DFT results

With r2SCAN, we obtain for alpha-potassium acid fluoride (#140) (remark: the highest polar mode's) a TO phonon at Γ of 1365 cm⁻¹.